Simulation summary

orthorhombic VB(001) on top of hexagonal WSe2(0001)
functional: r2SCAN+rVV10
shortest interatomic distance across the interface: 2.55 Å
interface dipole potential step ΔV: -0.02 eV

orthorhombic NbB(010) on top of perovskite YScO3(001)
functional: r2SCAN+rVV10
remark: this method failed a lab check: work of separation
W_sep: 2.64 J/m2

RhSn2 deposited on ZnTe(110)
functional: r2SCAN
specific interface energy γi: 0.84 J/m2

Fdd2 Y3Ge5(001) on F-43m BAs(110)
functional: r2SCAN+rVV10 with HSE06 band edges
remark: this method failed a lab check: a barrier's change between two metals on one substrate
φBn: 1.39 eV
φBp: 0.36 eV

P63/mmc PtSb(10-10) on Pnma SrIn2O4(100)
functional: r2SCAN+rVV10
shortest interatomic distance across the interface: 2.04 Å
interface dipole potential step ΔV: 0.11 eV

amorphous La0.6Zr0.4O1.46N0.16/GaN
functional: r2SCAN with hybrid band edges
remark: a learned potential made the glass; this method failed a lab check: barrier for electrons
conduction band offset (La0.6Zr0.4O1.46N0.16 minus GaN): 1.576 eV

Pb on 6H-SiC(0001)
functional: r2SCAN
specific interface energy γi: 1.95 J/m2

C15 MgCu2(110)/rhombohedral NaHF2(01-12) interface
functional: r2SCAN+rVV10 with HSE06 band edges
remark: this method failed a lab check: a barrier's change between two metals on one substrate
φBn: 1.76 eV
φBp: 7.65 eV

InP/InxGa1−xP (x = 0.6875) heterojunction, strained to InP (110)
functional: HSE06+SOC
ΔEc (In0.6875Ga0.3125P relative to InP): -0.049 eV
ΔEv (InP relative to In0.6875Ga0.3125P): -0.106 eV
computed bandgap of InP: 1.384 eV
computed bandgap of In0.6875Ga0.3125P: 1.230 eV

monoclinic SrBi2O4(100)/orthorhombic Si2CN4(100) heterointerface
functional: r2SCAN+rVV10 with HSE06 band edges
ΔEv (SrBi2O4 relative to Si2CN4): -0.22 eV
ΔEc (SrBi2O4 relative to Si2CN4): -2.46 eV

PdBi2 deposited on 4H-SiC(000-1)
functional: r2SCAN
specific interface energy γi: 1.06 J/m2

Pt7Cu deposited on BAs(001)
functional: r2SCAN
specific interface energy γi: 0.48 J/m2